Cu-site Pd (site 2 of 3) in Co2NiCu3Al6 in Cm (1/9 substitution) was studied in BEEF-vdW (remark: doubtful: it includes the strain energy of another functional's geometry), where its energy of substitution equals -1.05 eV.
Within r2SCAN, Au-site Ag (next to 8 Au and 4 Nb) in NbAu3 in P4/mmm (1/24 substitution) is found to have an energy of substitution of 0.39 eV.